Computed values

1. AgO6PtTe(112) surface (C2/c), outermost layer 2 O, subsurface 2 O and PtTe: DFT (r2SCAN) surface energy σ 0.9 J/m2